Calculations on NbTaP₂ (#7) (biaxial ε_∥ = -3%, (001) plane) with SevenNet-l3i5 (machine-learned potential) yield an energy relative to the unstrained structure of 33.54 meV atom⁻¹ and a half-trace of the in-plane stress tensor (compression negative) of -11.07 GPa. Calculations on TiZrSr₂O₆ (#87) (biaxial ε_∥ = -3%, (110) plane) with PBE yield an energy relative to the unstrained structure of 28.06 meV atom⁻¹ and a half-trace of the in-plane stress tensor (compression negative) of -11.85 GPa. Calculations on SnSSe (#186) (biaxial ε_∥ = +1.5%, (0001) plane) with PBE+D3(BJ) yield an energy relative to the unstrained structure of 4.253 meV atom⁻¹ and a half-trace of the in-plane stress tensor (compression negative) of 1.854 GPa. Calculations on TiZrO₄ (#119) (biaxial ε_∥ = +2%, (001) plane) with PBE yield an energy relative to the unstrained structure of 7.746 meV atom⁻¹ and a half-trace of the in-plane stress tensor (compression negative) of 4.899 GPa. With LDA, we obtain for 3R-GaSe (biaxial ε_∥ = -2%, (0001) plane) an energy relative to the unstrained structure of 7.616 meV atom⁻¹ and a half-trace of the in-plane stress tensor (compression negative) of -2.661 GPa. With PET-OMat-S+D3(BJ) (machine-learned potential), we obtain for InGa3O6 (Cm) (-3% uniaxial strain along [100], other dimensions held) an energy relative to the unstrained structure of 6.672 meV atom⁻¹ and a σ (uniaxial, tension positive) of -6.173 GPa. With PBEsol, we obtain for Pb₄Te₃Se (#221) (ε_[110] = +2%, uniaxial) an energy relative to the unstrained structure of 1.719 meV atom⁻¹ and a σ (uniaxial, tension positive) of 0.938 GPa. Calculations on MoN (#194) (biaxial ε_∥ = -1%, (0001) plane) with PET-OMAD-S (machine-learned potential) yield an energy relative to the unstrained structure of 3.697 meV atom⁻¹ and a half-trace of the in-plane stress tensor (compression negative) of -6.146 GPa. With PBEsol, we obtain for AlGa₂InO₆ (#146) (biaxial ε_∥ = -1.5%, (0001) plane) an energy relative to the unstrained structure of 6.625 meV atom⁻¹ and a half-trace of the in-plane stress tensor (compression negative) of -6.800 GPa. With PET-OMat-S (machine-learned potential), we obtain for rocksalt EuS (+1.6% axial strain along [111] at fixed cross-section) an energy relative to the unstrained structure of 1.688 meV atom⁻¹ and a σ (uniaxial, tension positive) of 1.349 GPa. Calculations on Mo₂Se₃Te (#156) (biaxial ε_∥ = +0.8%, (0001) plane) with PBE+D3(BJ) yield an energy relative to the unstrained structure of 1.540 meV atom⁻¹ and a half-trace of the in-plane stress tensor (compression negative) of 1.583 GPa. Calculations on AlGaMn₂Ge₂ (#99) (biaxial ε_∥ = -1.6%, (110) plane) with MACE-MPA-0 (machine-learned potential) yield an energy relative to the unstrained structure of 5.252 meV atom⁻¹ and a half-trace of the in-plane stress tensor (compression negative) of -3.651 GPa. Calculations on SnRbCsI₆ (#216) ((111) biaxial strain, ε_∥ = +1.5%, ε_⊥ = 0) with PBEsol yield an energy relative to the unstrained structure of 1.543 meV atom⁻¹ and a half-trace of the in-plane stress tensor (compression negative) of 0.368 GPa. Calculations on InSc₇N₈ (#12) (biaxial ε_∥ = +0.5%, (010) plane) with PET-MAD-S 1.6 (machine-learned potential) yield an energy relative to the unstrained structure of 0.815 meV atom⁻¹ and a half-trace of the in-plane stress tensor (compression negative) of 2.217 GPa. Calculations on SnGeTe₂ (#160) (biaxial ε_∥ = -1%, (0001) plane) with PET-MAD-S 1.6 (machine-learned potential) yield an energy relative to the unstrained structure of 1.091 meV atom⁻¹ and a half-trace of the in-plane stress tensor (compression negative) of -0.561 GPa. With GFN1-xTB (tight binding), we obtain for GaAl7P8 (Pm) (+2% uniaxial strain along [010]) an energy relative to the unstrained structure of 2.611 meV atom⁻¹ and a σ (uniaxial, tension positive) of 1.874 GPa.